Computed values

Ta3GaC2 (P63/mmc), dilute Nb solute
functional: r²SCAN
remark: it replaces Ta
ΔH_soln (at solute saturation): -0.02 eV
volume change of the host lattice: 0.3 Å³ per solute atom

C16 copper dialuminide, single tin impurity atom
functional: r²SCAN
remark: it replaces Al
ΔH_soln (at solute saturation): 0.81 eV
volume change of the host lattice: 8.8 Å³ per solute atom
binding energy E_b of the most strongly bound adjacent solute–vacancy pair: 0.22 eV

inverse perovskite Sc₃InN, dilute O_N center
functional: r²SCAN
ΔH_soln (at solute saturation): 0.00 eV
volume change of the host lattice: -1.1 Å³ per solute atom

CrNiSi (Pnma, #62), single hafnium impurity atom
functional: r²SCAN
remark: it replaces Cr
ΔH_soln (at solute saturation): 0.51 eV
volume change of the host lattice: 7.6 Å³ per solute atom

NiPt₃Si₄ (P2₁/m, #11), single phosphorus impurity atom
functional: r²SCAN
remark: it replaces Si
ΔH_soln (at solute saturation): 0.84 eV
volume change of the host lattice: 0.7 Å³ per solute atom

gamma′-Cu₃Al, single ruthenium impurity atom
functional: r²SCAN
remark: it replaces Cu
ΔH_soln (at solute saturation): 1.01 eV
volume change of the host lattice: 2.8 Å³ per solute atom

CaIrO3 (Cmcm), dilute Al solute
functional: r²SCAN
remark: it replaces Ir
ΔH_soln (at solute saturation): 0.63 eV
volume change of the host lattice: -5.5 Å³ per solute atom

Ru₂Si (Pnma, #62), dilute B_Si center
functional: r²SCAN
ΔH_soln (at solute saturation): 1.20 eV
volume change of the host lattice: -4.7 Å³ per solute atom

rock-salt niobium(III) nitride, dilute Zr_Nb center
functional: r²SCAN
ΔH_soln (at solute saturation): -0.29 eV
volume change of the host lattice: 3.5 Å³ per solute atom

laitakarite (Bi4Se3) (R-3m), dilute Sn solute
functional: r²SCAN+rVV10
remark: it replaces Bi
ΔH_soln (at solute saturation): 0.11 eV
volume change of the host lattice: -4.9 Å³ per solute atom

Ni2Si (Pnma), dilute As solute
functional: r²SCAN
remark: it replaces Si
ΔH_soln (at solute saturation): 0.54 eV
volume change of the host lattice: 3.6 Å³ per solute atom

Ti₄ON₃ (Pm-3m, #221), dilute Hf_Ti center
functional: r²SCAN
ΔH_soln (at solute saturation): 1.47 eV
volume change of the host lattice: 5.3 Å³ per solute atom
binding energy E_b of the most strongly bound adjacent solute–vacancy pair: 0.14 eV

NiB (Cmcm), dilute O solute on B's site
functional: r²SCAN
ΔH_soln (at solute saturation): 5.74 eV
volume change of the host lattice: 5.1 Å³ per solute atom

orthorhombic CoSe2 (Pnnm), dilute Si solute
functional: r²SCAN
remark: it replaces Se
ΔH_soln (at solute saturation): 1.02 eV
volume change of the host lattice: -9.4 Å³ per solute atom

In₃Te₄ (R-3m, #166), single copper impurity atom
functional: r²SCAN+rVV10
remark: it replaces In
ΔH_soln (at solute saturation): 0.77 eV
volume change of the host lattice: -2.2 Å³ per solute atom

Re₃As₇ (Im-3m, #229), single germanium impurity atom
functional: r²SCAN
remark: it replaces As
ΔH_soln (at solute saturation): -0.35 eV
volume change of the host lattice: -1.7 Å³ per solute atom